formula & case & functional & remark & tensile surface stress along the 5.12 Å in-plane lattice vector (compression negative) [N/m] & surface stress ⊥ 5.12 Å cell edge (+ tensile, − compressive) [N/m] & unsigned shear surface stress along the cell's 5.12 Å side [N/m] \\
\hline
substrate-free brookite-type TiO2 film ((100) orientation, 8 cation layers) & Miller indices referred to a 9.2 × 5.4 × 5.1 Å cell, clean surface & r2SCAN+rVV10 & not checked against measurements & -4.46 & -1.37 & 0.00 \\